* amorphous InGaZnO4 with a low mass density of 5.24 g cm⁻³, Ga atom (bonded to 4 O at 1.83 to 1.92 Å), sample 7, generated by quenching, no defect introduced: r2SCAN with semicore states (remark: such values missed their lab check; a learned potential made the glass) ⁷¹Ga quadrupolar coupling constant C_Q 22.0 MHz